With transition-state theory on r²SCAN+rVV10, we obtain for the reaction Mo(NMe2)4 → Mo(NMe2)3* + NMe2* (Mo(NMe2)4 = tetrakis(dimethylamido)molybdenum) on bare Co(0001) surface (at a gas pressure of 10 Pa, in a 0.84 nm² simulation cell) (remark: this method missed its lab check on sticking probabilities; crowded by its periodic images; the product can fall back, so it assumes a further step that takes 1 s) a log10 of the site-normalized net reaction rate in s⁻¹ at 150 °C, with competing channels neglected of 1.7, a log10 of the site-normalized net reaction rate in s⁻¹ at 250 °C, with competing channels neglected of 1.6, a log10 of the site-normalized net reaction rate in s⁻¹ at 350 °C, with competing channels neglected of 1.5 and a log10 of the site-normalized net reaction rate in s⁻¹ at 450 °C, with competing channels neglected of 1.4.
Calculations on the reaction F* + BuSH → SBu* + HF (BuSH = butanethiol) on amorphous SiO<sub>2</sub> surface with 4.1 F atoms per nm² (at a gas pressure of 10 Pa, in a 1.45 nm² simulation cell) with transition-state theory on HSE06-D3(BJ)//r²SCAN+rVV10 (remark: r2SCAN+rVV10 missed its lab check on sticking probabilities; one patch of a glass that a learned potential made; the slab has a lower form; with estimated vibrations) yield a log10 of the site-normalized net reaction rate in s⁻¹ at 150 °C, with competing channels neglected of -13.9, a log10 of the site-normalized net reaction rate in s⁻¹ at 250 °C, with competing channels neglected of -11.3, a log10 of the site-normalized net reaction rate in s⁻¹ at 350 °C, with competing channels neglected of -9.6 and a log10 of the site-normalized net reaction rate in s⁻¹ at 450 °C, with competing channels neglected of -8.3.
With transition-state theory on r²SCAN+rVV10, we obtain for the reaction [C4H9S]* + TaCl5 → Cl* + [C4H9S]TaCl4 at a full inhibitor layer of butanethiol (bound by BuSH → C4H9S* + ½ H2; 6.1 per nm²), less one molecule per cell, on bare Cu(111) (1.48 nm² cell, gas at 10 Pa) (remark: not checked against measurements; from a constrained structure, not a true saddle; the top may be a constrained point on the way into the layer; with estimated vibrations) a log10 of the site-normalized net reaction rate in s⁻¹ at 250 °C, with competing channels neglected of -4.2, a log10 of the site-normalized net reaction rate in s⁻¹ at 400 °C, with competing channels neglected of -3.4 and a log10 of the site-normalized net reaction rate in s⁻¹ at 550 °C, with competing channels neglected of -2.9.
With transition-state theory on rev-vdW-DF2//r²SCAN+rVV10, we obtain for the reaction Hf(NO3)4 → HfN4O12* (with its ring open) at a full inhibitor layer of aniline (bound by aniline → C6H6N* + ½ H2; 2.0 per nm²) on bare W(110) surface (at a gas pressure of 10 Pa, in a 1.48 nm² simulation cell) (remark: not checked against measurements; from a constrained structure, not a true saddle; other bonds change too; with estimated vibrations) a log10 of the site-normalized net reaction rate in s⁻¹ at 150 °C, with competing channels neglected of 4.1, a log10 of the site-normalized net reaction rate in s⁻¹ at 250 °C, with competing channels neglected of 4.0 and a log10 of the site-normalized net reaction rate in s⁻¹ at 350 °C, with competing channels neglected of 4.0.
Calculations on the reaction Ru(acac)2(CO)2 → Ru(acac)(CO)2* + acac* (Ru(acac)2(CO)2 = bis(acetylacetonato)dicarbonylruthenium) on amorphous Ta2O5 with 4.7 OH per nm² (1.27 nm² cell, gas at 10 Pa) with transition-state theory on optB88-vdW//r²SCAN+rVV10 (remark: r2SCAN+rVV10 missed its lab check on sticking probabilities; crowded by its periodic images; from a constrained structure, not a true saddle; one patch of a glass that a learned potential made; the product can fall back, so it assumes a further step that takes 1 s; the slab has a lower form; with estimated vibrations) yield a log10 of the site-normalized net reaction rate in s⁻¹ at 150 °C, with competing channels neglected of -15.1, a log10 of the site-normalized net reaction rate in s⁻¹ at 250 °C, with competing channels neglected of -12.3, a log10 of the site-normalized net reaction rate in s⁻¹ at 350 °C, with competing channels neglected of -12.6 and a log10 of the site-normalized net reaction rate in s⁻¹ at 450 °C, with competing channels neglected of -13.2.
With transition-state theory on rev-vdW-DF2//r²SCAN+rVV10, we obtain for the reaction [C2H5S]* + Hf(NMe2)4 → NMe2* + [C2H5S]Hf(NMe2)3 (Hf(NMe2)4 = tetrakis(dimethylamido)hafnium) at a full inhibitor layer of ethanethiol (bound by EtSH → C2H5S* + ½ H2; 6.3 per nm²) on bare Ru(0001) surface (at a gas pressure of 10 Pa, in a 1.57 nm² simulation cell) (remark: not checked against measurements; an inhibitor lifts off the surface, over an unknown barrier; from a constrained structure, not a true saddle; the final products' energy is unknown; with estimated vibrations) a log10 of the site-normalized net reaction rate in s⁻¹ at 150 °C, with competing channels neglected of -57.9, a log10 of the site-normalized net reaction rate in s⁻¹ at 250 °C, with competing channels neglected of -48.2 and a log10 of the site-normalized net reaction rate in s⁻¹ at 350 °C, with competing channels neglected of -41.5.
Calculations on the reaction iPrOH → OiPr* + H* (by O-H scission, opening one of the surface's Si-N bonds; iPrOH = isopropanol) on amorphous Si<sub>3</sub>N<sub>4</sub> with 4.3×10¹⁴ cm⁻² NH<sub>2</sub> and 4.3×10¹⁴ cm⁻² NH (at a gas pressure of 10 Pa, in a 1.16 nm² simulation cell) with transition-state theory on ωB97M-V//r²SCAN+rVV10 (remark: r2SCAN+rVV10 missed its lab check on sticking probabilities; its edge-sharing tetrahedra may be unusually reactive; one patch of a glass that a learned potential made; the product can fall back, so it assumes a further step that takes 1 s; the slab has a lower form) yield a log10 of the site-normalized net reaction rate in s⁻¹ at 150 °C, with competing channels neglected of -7.2, a log10 of the site-normalized net reaction rate in s⁻¹ at 250 °C, with competing channels neglected of -6.0, a log10 of the site-normalized net reaction rate in s⁻¹ at 350 °C, with competing channels neglected of -5.3 and a log10 of the site-normalized net reaction rate in s⁻¹ at 450 °C, with competing channels neglected of -5.8.
Calculations on the reaction OH* + Si(nBu)(OH)3 → C4H11O3Si* + H2O (Si(nBu)(OH)3 = butyltrihydroxysilane) on amorphous Al2O3 with 7.2 OH per nm² (1.11 nm² cell, gas at 10 Pa) with transition-state theory on optB88-vdW//r²SCAN+rVV10 (remark: r2SCAN+rVV10 missed its lab check on sticking probabilities; one patch of a glass that a learned potential made; the slab has a lower form; with estimated vibrations) yield a log10 of the site-normalized net reaction rate in s⁻¹ at 150 °C, with competing channels neglected of -1.4, a log10 of the site-normalized net reaction rate in s⁻¹ at 250 °C, with competing channels neglected of 2.1, a log10 of the site-normalized net reaction rate in s⁻¹ at 350 °C, with competing channels neglected of 3.6 and a log10 of the site-normalized net reaction rate in s⁻¹ at 450 °C, with competing channels neglected of 3.2.
Calculations on the reaction [C6H6N]* + HfCl4 → Cl* + [C6H6N]HfCl3 at a full inhibitor layer of aniline (bound by aniline + OH* → C6H6N* + H2O; 4.3 per nm²) on amorphous InGaZnO4 with 6.9 OH per nm² (1.16 nm² cell, gas at 10 Pa) with transition-state theory on rev-vdW-DF2//r²SCAN+rVV10 (remark: not checked against measurements; one patch of a glass that a learned potential made; the slab has a lower form; with estimated vibrations) yield a log10 of the site-normalized net reaction rate in s⁻¹ at 150 °C, with competing channels neglected of -10.9, a log10 of the site-normalized net reaction rate in s⁻¹ at 250 °C, with competing channels neglected of -9.0 and a log10 of the site-normalized net reaction rate in s⁻¹ at 350 °C, with competing channels neglected of -7.7.
With transition-state theory on optB88-vdW//r²SCAN+rVV10, we obtain for the reaction [C5H13O2Si]* + Mo(NtBu)2(NMe2)2 → NMe2* + [C5H13O2Si]Mo(NtBu)2(NMe2)* (Mo(NtBu)2(NMe2)2 = bis(tert-butylimido)bis(dimethylamido)molybdenum) at a full inhibitor layer of trimethoxy(propyl)silane (bound by Si(nPr)(OMe)3 → SiC5H13O2* + CH2O* + ½ H2; 2.0 per nm²) on bare Mo(110) (1.54 nm² cell, gas at 10 Pa) (remark: not checked against measurements; from a constrained structure, not a true saddle; the product can fall back, so it assumes a further step that takes 1 s; with estimated vibrations) a log10 of the site-normalized net reaction rate in s⁻¹ at 150 °C, with competing channels neglected of -33.1, a log10 of the site-normalized net reaction rate in s⁻¹ at 250 °C, with competing channels neglected of -30.5 and a log10 of the site-normalized net reaction rate in s⁻¹ at 350 °C, with competing channels neglected of -28.7.
With transition-state theory on optB88-vdW//r²SCAN+rVV10, we obtain for the reaction O-H* + HfCp(NMe2)3 → O-Hf(C5H5)(NMe2)2* + HNMe2 (HfCp(NMe2)3 = (cyclopentadienyl)tris(dimethylamido)hafnium) at a full inhibitor layer of aniline (bound by aniline + OH* → C6H6N* + H2O; 4.2 per nm²), less one molecule per cell, on amorphous HfO<sub>2</sub> with 6.7×10¹⁴ OH/cm² (at a gas pressure of 10 Pa, in a 1.19 nm² simulation cell) (remark: not checked against measurements; a surface atom is drawn up, over an unknown barrier; an unconfirmed saddle; one patch of a glass that a learned potential made; with estimated vibrations) a log10 of the site-normalized net reaction rate in s⁻¹ at 150 °C, with competing channels neglected of -9.4, a log10 of the site-normalized net reaction rate in s⁻¹ at 250 °C, with competing channels neglected of -8.6 and a log10 of the site-normalized net reaction rate in s⁻¹ at 350 °C, with competing channels neglected of -8.0.
Calculations on the reaction C5H7O2* + H2 → Hacac + H* at a full inhibitor layer of acetylacetone (enol) (bound by Hacac + OH* → C5H7O2* + H2O; 2.8 per nm²) on OH-covered Cu<sub>2</sub>O(100) (5.6 bridging OH per nm²), a model for native Cu oxide (at a gas pressure of 10 Pa, in a 1.43 nm² simulation cell) with transition-state theory on HSE06-D3(BJ)//r²SCAN+rVV10 (remark: r2SCAN+rVV10 missed its lab check on layers' densities and losses; a higher saddle may lie on the way) yield a log10 of the site-normalized net reaction rate in s⁻¹ at 150 °C, with competing channels neglected of -8.7, a log10 of the site-normalized net reaction rate in s⁻¹ at 250 °C, with competing channels neglected of -6.5, a log10 of the site-normalized net reaction rate in s⁻¹ at 350 °C, with competing channels neglected of -5.0 and a log10 of the site-normalized net reaction rate in s⁻¹ at 450 °C, with competing channels neglected of -3.9.